Calculated properties

With HISS, we obtain for the (010) Co2 O7 P2 surface (space group P21/c, #14) (14.5 Å thin film) (remark: not the ground state) an ionization potential of 8.67 eV.
Calculations on the (001) As1 Ba1 Cu1 surface (space group P213, #198) (6.6 Å thin film) with HSEsol yield an ionization potential of 3.14 eV.